Computed values

r2SCAN run on O vacancy decorated with SH near the interface of amorphous HfO₂ on amorphous In₂O₃, 0.6 Å into the amorphous In2O3 from interface 1 (remark: one site in one model; a metastable level in HSE06; the glass itself may hold the carrier; the passivant doesn't stay bonded at the defect; the same calculation in HSE06 missed its lab check) finished: ε(+2/+1) − E_VBM, a-In₂O₃ = 0.25 eV